Computed values

Q: What does optB88-vdW//rev-vdW-DF2 give for the reaction COOH* → COH* + O* on Ir(111) (remark: not checked against measurements)?
A: The reaction energy at infinite separation of the adsorbed species is 0.25 eV.

Task: estimate the optB88-vdW//rev-vdW-DF2 result for the reaction H2O* + Cl* → HCl* + OH* on Mo(321) (remark: not checked against measurements).
Answer: reaction energy at infinite separation of the adsorbed species 1.05 eV